Calculated properties

Within PBE+D3(BJ), Cd2Mg6S5Se3 (space group P3m1) is found to have an electron effective mass of 0.21 m0.
A 2D sheet of CdTeMoO6 was studied in DFT-LDA, where its electron effective mass equals 0.98 m0.
Within DFT-LDA, Ga4AlSb5 (space group I-4m2) is found to have an electron effective mass of 0.02 m0.
Within PBE+D3(BJ), W4Se7Te (space group P3m1) (-4.5% biaxial strain in the (0001) plane) is found to have an electron effective mass of 0.36 m0.
Within r2SCAN meta-GGA, Sr2SnTiO6 (space group P4/mmm, tetragonal) (remark: doubtful) is found to have an electron effective mass of 0.70 m0.
Within AM05, BaAl2HfO6 (space group Imm2, orthorhombic) is found to have an electron effective mass of 1.44 m0.
Within DFT (PBE), La2YAlO6 (space group P3m1, trigonal) is found to have an electron effective mass of 0.63 m0.
In6PAs5 (space group P3m1, trigonal) was studied in r2SCAN meta-GGA (remark: doubtful: the gap is so narrow that the bands may be inverted), where its electron effective mass equals 0.02 m0.
VTaO4 (space group Cmc21, orthorhombic) was studied in r2SCAN meta-GGA (remark: not the ground state), where its electron effective mass equals 1.66 m0.
Zn4SSe2Te (space group P3m1) (+2.4% biaxial strain in the (0001) plane, other dimensions held) was studied in r2SCAN meta-GGA, where its electron effective mass equals 0.14 m0.
LaBi3O8 (space group Cm, monoclinic) was studied in vdW-DF2, where its electron effective mass equals 1.82 m0.
SnZnO2 (space group P21/m, monoclinic) was studied in PBE+rVV10L, where its electron effective mass equals 0.39 m0.